We ran r2SCAN+rVV10 on a (170)-oriented surface of Mg2In3 (Cmmm, No. 65) and found that its surface formation energy is 0.68 J m⁻².
We ran DFT-r2SCAN on a (101)-oriented surface of AgCuZnGeSe4 (I-4, No. 82) and found that its surface formation energy is 0.39 J m⁻².
When the (110) surface of AlCrTa2O8 (Cmm2) is calculated with DFT-r2SCAN, the surface formation energy is 1.43 J m⁻².
When the (0001) surface of Hf2TaW3 (R-3m) is calculated with DFT-r2SCAN, the surface formation energy is 3.24 J m⁻².
When a (0001)-oriented surface of Ho2ScNi2 (R-3, No. 148) (non-spin-polarized) is calculated with DFT-r2SCAN, the surface formation energy is 1.23 J m⁻².
When the (321) surface of tetragonal Mo2B (I4/mcm) is calculated with DFT-r2SCAN, the surface formation energy is 3.27 J m⁻².
When a (001)-oriented surface of RhBi2 (P21/c, No. 14) is calculated with r2SCAN+rVV10, the surface formation energy is 0.98 J m⁻².
When a (102)-oriented surface of ZnBe3O4 (I-42m, No. 121) is calculated with DFT-r2SCAN, the surface formation energy is 1.23 J m⁻².